Computed values

monoclinic Tl2W3MoO12 [C2/m, No. 12] | r2SCAN+U | electron mass (along a) 0.69 m_e | electron mass (along b) 0.91 m_e | electron mass (normal to the ab plane) 2.0 m_e